Computed values

Within HSE06+BSE, cubic CaSiO3 perovskite (space group Pm-3m) is found to have a refractive index at λ = 589 nm from the Bethe–Salpeter equation of 1.996. In experiments on CaSiO3 (wollastonite, P-1), the refractive index is 1.61 (average index).

SrMgPH (space group P-6m2) was studied in HSE06+BSE, where its refractive index at λ = 589 nm from the Bethe–Salpeter equation equals 3.131.

Within HSE06+BSE, Ca2ZrPbO6 (space group C2/m) is found to have a refractive index at λ = 589 nm from the Bethe–Salpeter equation of 2.218.

Within HSE06+BSE, Hf2SiGeO8 (space group I-4m2) (1/1 superlattice) is found to have a refractive index at λ = 589 nm from the Bethe–Salpeter equation of 2.010.